First-principles data

* CuGeIrS4 (Imma): r²SCAN frequency of the highest polar LO mode 401 cm^-1
* trigonal ZnS2O6F2 (P-3): r²SCAN and r²SCAN+rVV10 frequency of the highest polar LO mode 1342 cm^-1
* monoclinic AgV2(PO4)(P2O7) (C2/c): r²SCAN+U and HSE06 frequency of the highest polar LO mode 1239 cm^-1
* PbFCl-type LaOCl: r²SCAN frequency of the highest polar LO mode 536 cm^-1
* tetragonal CeSF (P4/nmm): r²SCAN+U and PBEsol+U frequency of the highest polar LO mode 394 cm^-1
* tetragonal Ag4TiTe4 (I-42m): r²SCAN and r²SCAN+rVV10 frequency of the highest polar LO mode 255 cm^-1
* orthorhombic CdBe2Se3 (Fdd2): r²SCAN frequency of the highest polar LO mode 536 cm^-1
* cubic Cu3MgScSe4 (P-43m): r²SCAN frequency of the highest polar LO mode 353 cm^-1
* monoclinic NaCo(SO4)F·2H2O (P21/m): r²SCAN+U and HSE06 frequency of the highest polar LO mode 3636 cm^-1
* monoclinic Ag2In2TeSe3 (C2): r²SCAN and r²SCAN+rVV10 frequency of the highest polar LO mode 224 cm^-1
* monoclinic MnMo2S4 (C2/m): r²SCAN and HSE06 frequency of the highest polar LO mode 426 cm^-1
* BiTa3(PO4)6 (R3): r²SCAN frequency of the highest polar LO mode 1260 cm^-1
* orthorhombic Al2Te5 (Cmc21): r²SCAN and r²SCAN+rVV10 frequency of the highest polar LO mode 385 cm^-1
* Sb2Se3 (C2/m): r²SCAN and r²SCAN+rVV10 frequency of the highest polar LO mode 211 cm^-1
* orthorhombic NaLi2AsO4 (Pmn21): r²SCAN frequency of the highest polar LO mode 898 cm^-1
* tetragonal FeSnSbO6 (P42nm): r²SCAN+U and HSE06 frequency of the highest polar LO mode 765 cm^-1
* monoclinic PtSnO4 (P2/m): r²SCAN frequency of the highest polar LO mode 748 cm^-1
* cubic MgCd7Te8 (F-43m): r²SCAN and r²SCAN+rVV10 frequency of the highest polar LO mode 256 cm^-1
* orthorhombic SrCaCuO3 (Imm2): r²SCAN and HSE06 frequency of the highest polar LO mode 660 cm^-1
* dehydrated K-natrolite (K2Al2Si3O10): r²SCAN frequency of the highest polar LO mode 1141 cm^-1
* hexagonal La3AlVS7 (P63): r²SCAN and HSE06 frequency of the highest polar LO mode 490 cm^-1
* monoclinic Li2SeO4·H2O (P21): r²SCAN frequency of the highest polar LO mode 3676 cm^-1
* NiU3O10 (P-1): r²SCAN+U and HSE06 frequency of the highest polar LO mode 925 cm^-1
* quadruple perovskite CaCu3Mn4O12 (Im-3): PBEsol+U frequency of the highest polar LO mode 655 cm^-1
* orthorhombic BaSrMgAsP (Cmc21): r²SCAN and r²SCAN+rVV10 frequency of the highest polar LO mode 315 cm^-1
* antiperovskite K3AuO: r²SCAN and r²SCAN+rVV10 frequency of the highest polar LO mode 317 cm^-1
* monoclinic Zn2Al2S5 (P21): r²SCAN frequency of the highest polar LO mode 511 cm^-1
* BeSnN2 (Pna21): r²SCAN frequency of the highest polar LO mode 831 cm^-1
* orthorhombic Ca2MgAsP (Cmc21): r²SCAN frequency of the highest polar LO mode 389 cm^-1
* rhombohedral NaN3: r²SCAN frequency of the highest polar LO mode 2274 cm^-1
* tetragonal BaLa2FeS5 (I4/mcm): r²SCAN+U and PBEsol+U frequency of the highest polar LO mode 369 cm^-1
* triclinic KNp(SO4)2 (P-1): r²SCAN and HSE06 frequency of the highest polar LO mode 1256 cm^-1